| formula | symmetry | system | functional | result |
|---|---|---|---|---|
| Li<sub>8</sub>HfO<sub>6</sub> | R-3 | - | DFT-PBE | wavenumber of the lowest-lying optical phonon at the Brillouin zone centre (negative if imaginary) 182.7 cm⁻¹ |
| CaSnHf<sub>2</sub>O<sub>6</sub> | P4/mmm | at p = 2 GPa | DFT-PBEsol | theoretical smallest direct gap 2.790 eV |
| LaYO3 | R3c | - | MACE-MPA-0 (machine-learned potential) | wavenumber of the lowest-lying optical phonon at the Brillouin zone centre (negative if imaginary) 109.3 cm⁻¹ |
| Zr<sub>4</sub>S<sub>5</sub>Se<sub>3</sub> | - | freestanding sheet | DFT-PBEsol | theoretical band gap E<sub>g</sub> 0.61 eV |